DFT results

HfC (space group Fm-3m, No. 225), vacancy-mediated Ag diffusion, on C's site, paired with a vacancy of C / DFT-r2SCAN / net Bader charge of the Ag atom in the transition state: -0.79 e / local magnetic moment on Ag in the transition state: 0 Bohr magnetons / saddle-point relaxation volume: 21.8 Å^3 / minimum Ag-C distance at the transition state: 2.28 angstrom / minimum Ag-Hf distance at the transition state: 2.54 angstrom